[MACE-MPA-0 (machine-learned potential)] tetragonal Y3Ag2 [P4/mbm]: elastic stiffness constant C44 = 20.75 GPa
[PET-OMAD-S+D3(BJ) (machine-learned potential)] rhombohedral In2TeSe [R3m]: elastic stiffness constant C44 = 11.65 GPa, Voigt-Reuss-Hill Poisson ratio ν_VRH = 0.286
[MACE-MPA-0 (machine-learned potential)] HfZrTiSiO8 [I-4m2]: elastic stiffness constant C44 = 46.92 GPa, ω_max(Γ) of the simulation cell = 909.1 cm-1, formation energy referenced to the I-4m2 phases of Hf2TiSiO8 and Zr2TiSiO8 = 3.065 meV atom⁻¹, Voigt-Reuss-Hill Poisson ratio ν_VRH = 0.345, polycrystalline P-wave velocity = 7.257 km s⁻¹, transverse elastic wave velocity in the polycrystal = 3.532 km s⁻¹
[PET-OMat-S (machine-learned potential)] trigonal In2Ga4As5Sb [P3m1]: elastic stiffness constant C44 = 25.55 GPa, Voigt-Reuss-Hill Poisson ratio ν_VRH = 0.267, estimated Vickers hardness (empirical correlation) = 4.165 GPa